Task: estimate the PBE0-D3(BJ) result for the gas-phase reaction GaMe2(SMe) → GaMe2 + SMe.
Answer: reactant Ga-S distance to the leaving group 2.198 angstrom, summed Wiberg-Mayer bond order to the departing ligand 1.10, relaxed force constant of the bond that breaks 203 N/m, atoms-in-molecules (AIM) charge on the leaving ligand in the reactant -0.49 e and electronic dissociation energy with fragments kept at their geometries in the reactant 360 kJ mol⁻¹

Task: estimate the PBE0-D3(BJ) result for the gas-phase reaction GaCl2(StBu) → GaCl2 + StBu.
Answer: reactant Ga-S distance to the leaving group 2.155 angstrom, summed Wiberg-Mayer bond order to the departing ligand 1.15, relaxed force constant of the bond that breaks 238 N/m, atoms-in-molecules (AIM) charge on the leaving ligand in the reactant -0.32 e and electronic dissociation energy with fragments kept at their geometries in the reactant 330 kJ mol⁻¹